First-principles data

1. TiN(111), with a full layer of O in the places of the next N, and H on one O in three, reaction O-H* + Hf(OtBu)4 → O-Hf(OtBu)3* + tBuOH (Hf(OtBu)4 = tetrakis(tert-butoxo)hafnium), 1.62 nm² cell: r2SCAN+rVV10 product-state length of the newly formed Hf–O bond 1.99 angstrom